Calculated properties

Within optB86b-vdW, hexagonal BiTaBr6 (P-6m2) is found to have a ΔEf of -0.53 eV/atom.